Calculated properties

Crystal & System & Theory & Remark & Estimated outward kinetic energy E$_{k}$ retained by OH after ejection by a recoil of 7.402 eV [eV] & Estimated outward kinetic energy E$_{k}$ retained by OH after ejection by a recoil of 8.72 eV [eV] \\
\hline
α-cristobalite SiO2(101) with 2.4 OSiMe3 and 2.4 OH per nm² & recoil ejection of OH from the surface, kick along the outward normal to the group OH as a whole, which has 1 O-Si bond to the surface and whose O lies 4.38 Å below the highest atom, 1.63 nm² cell at 0 K & r2SCAN molecular dynamics & not checked against measurements & 0.23 & 1.83 \\